First-principles data

When Al self-diffusion along the Σ3 (111)[1-10] symmetric tilt grain boundary in fcc Al is calculated with RPBE (remark: the same calculation in r2SCAN missed its lab check), the migration barrier of the Al vacancy (along [1-10]) is 0.56 eV, the migration barrier of the Al vacancy (along [11-2]) is 0.56 eV, the migration barrier of the Al self-interstitial (along [1-10]) is 0.10 eV and the migration barrier of the Al self-interstitial (along [11-2]) is 0.10 eV.